Calculated properties

Compound, Symmetry, Theory, Result
Mg8Cd2SeS9, P3m1, r2SCAN, ΔEf -1.47 eV/atom
chalcopyrite AgInS2, I-42d, r²SCAN+rVV10, modulus of elasticity in shear 13 GPa; Young's modulus E 38 GPa
Li3MgCu2GaSi, P-4m2, r2SCAN, bulk modulus B 72 GPa
YCoN, P42/mmc, r2SCAN, modulus of elasticity in shear 70 GPa; Young's modulus E 182 GPa